Computed values

With HISS+SOC, we obtain for Ag1 Ta2 (P4/nmm, tetragonal) a cell volume per atom of 17.7 Å3/atom.

With r2SCAN, we obtain for Cs1 Lu1 Se1 Te1 (R3m, rhombohedral) (remark: without LO-TO splitting) a top zone-centre optical mode of 158 1/cm.

Calculations on Ti1 W4 (P-1, triclinic) with HSE06 yield a theoretical electronic band gap of 0.00 eV.

With PET-OMAD-S (machine-learned potential), we obtain for Au2 Cl3 I1 K2 (Cm, monoclinic) an enthalpy of formation of -0.97 eV atom⁻¹.